Computed values

PtCu2Al2, (001) film, about 13 Å thick ({110} on the underlying tetragonal axes) | PBE+rVV10L | near-Fermi-level density of states (DOS, window half-width ≈ 0.2 eV) 0.295 states/eV per atom
Si<sub>2</sub>Sn(110) (I4/mmm), 4.7 Å thick | vdW-DF-cx (remark: doubtful: the k-mesh, or the interpolation on it, may be too coarse) | near-Fermi-level density of states (DOS, window half-width ≈ 0.2 eV) 0.525 states/eV per atom
PtCu5 (P-3m1), (10-10) surface, 6.8 Å film | PBEsol | near-Fermi-level density of states (DOS, window half-width ≈ 0.2 eV) 0.415 states/eV per atom
CoPdSi<sub>2</sub>(001) (P2<sub>1</sub>), 9.2 Å thick | r2SCAN | near-Fermi-level density of states (DOS, window half-width ≈ 0.2 eV) 0.546 states/eV per atom
PdSi<sub>2</sub>Ti(010) (P2<sub>1</sub>/m), 5.3 Å thick | PBE | near-Fermi-level density of states (DOS, window half-width ≈ 0.2 eV) 0.693 states/eV per atom
C<sub>2</sub>NZr<sub>3</sub>(10-10) (P6<sub>3</sub>22), 14.6 Å thick | r2SCAN+SOC | near-Fermi-level density of states (DOS, window half-width ≈ 0.2 eV) 0.356 states/eV per atom
C<sub>2</sub>NbTi(110) (P4/mmm), 8.8 Å thick | PBEsol | near-Fermi-level density of states (DOS, window half-width ≈ 0.2 eV) 0.247 states/eV per atom
AlGaTa<sub>2</sub>(110) (Pmmm), 9.3 Å thick | PBE | near-Fermi-level density of states (DOS, window half-width ≈ 0.2 eV) 0.583 states/eV per atom
C40 tantalum digermanide(0001), 9.0 Å thick | PBE | near-Fermi-level density of states (DOS, window half-width ≈ 0.2 eV) 0.835 states/eV per atom
tantalum disilicide, (0001) slab, approximately 9 Å thick, with W on the outermost Ta sites | PW91 | near-Fermi-level density of states (DOS, window half-width ≈ 0.2 eV) 0.590 states/eV per atom
Ge<sub>3</sub>Sn<sub>4</sub> (C2/m) | optB88-vdW | near-Fermi-level density of states (DOS, window half-width ≈ 0.2 eV) 0.458 states/eV per atom
ditantalum silicide(101) (I4/mcm), 9.7 Å thick | revPBE | near-Fermi-level density of states (DOS, window half-width ≈ 0.2 eV) 0.799 states/eV per atom